formula, space group, system, method, remark, result
amorphous InGaZnO4, -, "O atom (neighbours Ga at 1.85 Å (which has 4 O), Zn at 2.05 Å (4 O), In at 2.20 Å (5 O), Zn at 2.26 Å (4 O); 2.93 Å from the defect) at an O vacancy holding one H (charge +1; as H on metal; the missing O was bonded to 2 Ga and 1 Zn; nearest metals Ga at 1.9 Å, Zn at 2.4 Å, Ga at 2.9 Å, Ga at 3.0 Å and In at 3.5 Å)", r2SCAN, such values missed their lab check; a learned potential made the glass, quadrupole coupling C_Q of ¹⁷O -1.55 MHz; field-gradient asymmetry η 0.23
"amorphous SiO2 of ordinary density, built by bond switching", -, "reaction Si-O + NH3 → Si-NH2 + H-O of one molecule with one Si-O bond, at one 1.61 Å bond picked as typical, with the attacked Si bonded to 4 O, and the leaving O to 2 Si at an angle of 146° to the bond, in the product", r2SCAN+rVV10, the glass is a bond-switching model; other bonds change too, Bader charge of the attacked Si 3.23 e; Bader charge of the leaving O -1.44 e; Bader charge of the molecule's N -1.64 e; Bader charge of the transferred H 0.64 e
nickel monosilicide (NiSi), "Pmmn, orthorhombic", with the a axis shorter than b, r2SCAN + SOC, not checked against measurements, ballistic conductance per area (across the (001) plane) 0.599 ×10¹⁵ S/m²; ballistic conductance per area (across the (100) plane) 0.510 ×10¹⁵ S/m²; ballistic conductance per area (across the (010) plane) 0.486 ×10¹⁵ S/m²; ballistic conductance per area (across the (110) plane) 0.503 ×10¹⁵ S/m²; ballistic conductance per area (across the (101) plane) 0.574 ×10¹⁵ S/m²; ballistic conductance per area (across the (011) plane) 0.552 ×10¹⁵ S/m²
metal-ferroelectric-metal stack of (111)-oriented Pca2_1 ZrO2 and Si-terminated NiSi2(111) at zero bias, -, "6 cation planes thick, fluorite-type NiSi2 strained to fit the film, abrupt single-domain model, polarization counted from cubic fluorite", r2SCAN+rVV10, not checked against measurements, mean out-of-plane polar cation-anion offset in the bulk 0.17 Å
single H_Al defect 2.3 Å beneath the Al-terminated (001) surface of θ-CuAl2, -, "H sits at the side of the vacancy, whose formation is included", r2SCAN+rVV10 on rescaled rev-vdW-DF2 geometries, the same calculation in rev-vdW-DF2 missed its lab check on pure metals, "substitution energy (H taken from gaseous ½ H2, Al returned to solid Al) 1.22 eV; segregation energy (from the like site 4.7 Å deep, negative if this site is favored) -0.21 eV"
antipolar o-ZrO2 (Pbca) containing 6.25% Gd and 6.25% Ga on a cation basis plus compensating V_O on 3.12% of the O sublattice, -, "stress-free, one quasi-random Zr28Gd2Ga2O62 cell", r2SCAN+rVV10, -, effective coordination number of O 3.4; mean bond length of O 2.138 Å
monoclinic zirconia, "P21/c, monoclinic", "Os at the Zr position (Os_Zr), net spin 0 μB at charge -2 and 1 μB at charge -3, in a metastable form at charge -2", DD-r2SCAN, a lower electronic state was found; one charge is never the lowest (negative U); such values missed their lab check, vertical photoionization energy (electron release from charge -3) 3.02 eV
gas-phase TS for protolytic formation of TaClI4 from TaI5 and HCl with release of HI, -, singlet path, ωB97X-D3(BJ), -, Ta-I distance (breaking bond) 2.93 Å; Ta-I Mayer bond order (breaking bond) 0.63; H-Cl distance (breaking bond) 1.63 Å; H-Cl Mayer bond order (breaking bond) 0.35; Ta-Cl distance (forming bond) 2.54 Å; Ta-Cl Mayer bond order (forming bond) 0.68
copper at the [1-10] tilt Σ11 (113) symmetric coincidence-site-lattice grain boundary in FCC Ir, -, one solute atom per 0.86 nm², RPBE, only its sign in r2SCAN was checked against measurements, Rice-Wang change in the work of separation per solute atom (negative if embrittling) (solute at its most stable site on either fracture surface) -0.72 eV
bare (110)-oriented molybdenum surface, -, "Cl atom (bonded to Si, and to Mo of the surface; one of 3 alike) of intact adsorbed SiCl4, coverage 0.89 per nm²", RPBE ΔSCF on r2SCAN+rVV10 geometries, "its lab check passed, but had no case like this; at best metastable, as a reacted form is lower", "core-level Cl 2p3/2 binding energy (from the Fermi level, calibrated to one measured line) 200.71 eV"
gaseous IrCl(OH), -, name: chloro(hydroxo)iridium, ωB97X-D3(BJ), -, Ir-Cl distance 2.193 Å; Ir-O distance 1.876 Å; Cl-Ir-O angle 174 degrees
chlorine interstitial (Cl_i) in amorphous In-Zn oxide with In:Zn = 5:1, -, "charge -1, as a chloride ion, with Cl bonded to In at 2.45 Å, In at 2.56 Å", r2SCAN, a learned potential made the glass, "highest harmonic wavenumber of the defect's atoms, with the host held 303 cm-1; Bader charge of that Cl -0.65 e"
amorphous Si3N4 with 4.3 NH2 and 4.3 NH per nm², -, "tricarbonyl(trimethylenemethane)ruthenium adsorbed on a full inhibitor layer of acetylacetone (enol) (bound by Hacac + NH2* → C5H7O2* + NH3; 3.4 per nm²), 1.16 nm² cell", HSE06-D3(BJ)//r2SCAN+rVV10, not checked against measurements; one patch of a glass that a learned potential made; the slab has a lower form, molecular adsorption energy (negative if bound) -0.50 eV
reaction Rh(C2H4)2(Cp)* + O* → Rh(C2H4)2* + cyclo[CH(O)CHCHCHCH]* on Rh(111), -, -, RPBE//rev-vdW-DF2, "the barrier may be too low, as DFT didn't follow the whole path; a lower minimum lies just before the saddle; only an estimate, as no saddle converged", activation barrier from the separately adsorbed reactants 1.56 eV
Fe in place of Ti paired with a vacancy of O at the head-to-tail 90° domain wall on (101) in tetragonal PbTiO3, -, "charge +1, defect at (0.5, 0.5, 0.5) and (1, 0.5, 0.5) of the non-polar parent's cell, one defect per 89 Å² of wall", r2SCAN+rVV10, "not checked against measurements; the periodic cell distorts the wall's potential step; uncorrected for its images' field, which can attract the wall; a lower bound", highest overall climb for the wall to pass the defect (easier direction) 0.066 eV; highest overall climb for the wall to pass the defect (harder direction) 0.570 eV
clean (001) surface of monoclinic HfO2, -, "ordered monolayer of the thiol C4H10S (R-SH → RS* + H*, R = butyl, H* on a surface anion), 2.53 molecules per nm², 2 per cell", rev-vdW-DF2, -, number of gauche bonds in the tails 0 per cell; mean number of bonds to the surface 2 per molecule; mean bond length from the molecule's S to the surface's Hf 2.72 Å